Simulation summary

Within SCAN+rVV10, LuCoC$_{2}$ (space group No. 38) (+1.5% [001]/[010] shear strain) (remark: doubtful) is found to have a mean Fermi speed of 2.557 10⁵ m/s.

Within LAK, Hf$_{2}$AgCu (space group No. 123) (remark: doubtful: it includes the strain energy of another functional's geometry) is found to have a ΔE$_{f}$ of 0.16 eV atom⁻¹.

Ba$_{4}$SrTe$_{5}$ (space group No. 166) ([0001] axis strained uniaxially by +2.4%) was studied in PBEsol, where its volume equals 40.9 A^3/atom.

Within PBEsol, Mn4Zn3GaSi4 (space group Amm2) is found to have a volume of 13.4 A^3/atom.

Within r²SCAN, K$_{2}$ZnGeCl$_{6}$ (space group No. 146) is found to have an electron effective mass of 0.85 m_0.

Within MACE-MPA-0 (machine-learned potential), Hg$_{2}$Mg$_{3}$S$_{3}$Te$_{2}$ (space group No. 160) is found to have a lowest optical-branch frequency at the BZ center (negative for an imaginary mode) of 16.09 cm^-1.

HgZnSn$_{2}$As$_{4}$ (space group No. 82) (using the HgZnSn$_{2}$Sb$_{4}$ cell parameters) was studied in HSE06, where its calculated band gap E$_{g}$ equals 0.00 eV.

ZrAl$_{2}$ (space group No. 191) ([1$\bar{1}$00] axis strained uniaxially by -4.5%) was studied in HSE06, where its volume equals 17.7 A^3/atom.